Computed values

| formula | space group | case | functional | remark | result |
|---|---|---|---|---|---|
| MgBa$_2$Si | No. 38 | - | GGA-PBEsol | - | isotropic shear modulus μ (Hill approximation) 11.55 GPa; Hill-averaged Young's modulus 29.77 GPa; Poisson's ratio (Hill) 0.288; polycrystalline longitudinal elastic wave velocity v$_l$ 3.188 km/s; S-wave velocity of the polycrystalline material 1.738 km/s; elastic-constant Debye temperature T$_D$ 175.6 K |
| Al$_2$BP$_2$As | No. 119 | under uniaxial strain of +2% in the [100] direction | GGA-PBEsol | - | average volume per atom 18 Å³ per atom |
| GaCuPdIr | No. 216 | (001)-plane biaxial strain: +1% | PET-MAD-S 1.6 (machine-learned potential) | - | lowest zone-center optical phonon frequency (negative if imaginary) 140.9 cm-1 |
| Al$_2$Zn$_3$O$_6$ | No. 160 | - | RS-DDH | - | computed bandgap 4.5 eV |
| InB$_3$N$_3$As | No. 160 | - | HISS+SOC | - | average volume per atom 10 Å³ per atom |
| Hg$_2$Zn$_2$SeTe$_3$ | No. 156 | (10$\bar{1}$0)-plane biaxial strain: -2.4% | DFT-LDA | without LO-TO splitting | top zone-centre optical mode 205 cm-1 |
| CaBaTi₂O₆ | Amm2 | - | r2SCAN meta-GGA | - | D$_{calc}$ 4.857 g/cc; mean nearest-neighbor separation 2.006 Å; unit cell dimension a 3.855 Å; b 7.693 Å; ⟨d⟩ from the Ba site to its 4 NNs 2.711 Å |
| Au3Ge | Pm-3m | - | vdW-DF3-opt2 | - | average DOS within approximately ±0.2 eV of the Fermi level 0.283 states/eV per atom |
| Na2Fe2OTe2 | I4/mmm | - | EV93 | - | magnetization M 1.1 μB/atom |
| MoWSSe$_3$ | No. 156 | - | DFT-LDA | - | computed bandgap 0.7 eV |
| RuAsSe | P21/c | - | SCAN | doubtful: it includes the strain energy of another functional's geometry | formation energy per atom -0.5 eV atom⁻¹ |
| Pd$_3$NiCo$_4$Si$_4$ | No. 121 | - | PET-OMat-S (machine-learned potential) | - | average volume per atom 13 Å³ per atom |
| Zr2TiHfN4 | I4/mmm | - | HSE06 hybrid DFT | doubtful: it includes the strain energy of another functional's geometry | formation energy per atom -1.8 eV atom⁻¹ |
| OsNbP | No. 216 | - | HSE12 | - | K$_0$ 246 GPa |
| MgSc2In3 | P2/m | - | GGA-PBEsol | - | average volume per atom 22 Å³ per atom |
| Zn$_3$Mg$_2$Se$_4$Te | No. 44 | - | vdW-DF-C09 | - | formation energy per atom -0.8 eV atom⁻¹ |
| ordered Sn$_{0.25}$Si$_{0.75}$O$_2$ | No. 12 | - | HSE06 hybrid DFT | - | computed smallest valence-to-conduction band gap at the same k-point 5.511 eV |
| Al$_2$Ag$_2$SO$_3$ | No. 7 | - | r2SCAN meta-GGA | - | average volume per atom 15 Å³ per atom |
| ScInZnSe3 | Cmcm | +2% biaxial strain in the (010) plane | r2SCANh | - | computed bandgap 1.9 eV |
| In6AlN7 | R3m | - | B3LYP+SOC | - | computed bandgap 1.2 eV |
| Rh$_9$V$_2$Ti | No. 164 | - | r2SCAN+SOC | - | average volume per atom 14 Å³ per atom |
| Ba2YTaO6 | C2/m | - | SCAN | - | average electron effective mass 0.66 mₑ |
| Bi$_2$Fe | No. 140 | - | GGA-PBEsol | - | S-wave velocity of the polycrystalline material 1.496 km/s; elastic-constant Debye temperature T$_D$ 178.2 K |
| MgZnSe2 | P3m1 | - | GGA-PBEsol | - | average volume per atom 24 Å³ per atom |